First-principles data

According to DFT-PBEsol, ZrTiTe3 (space group P21/m) has a formation energy from the elements of -0.85 eV atom⁻¹.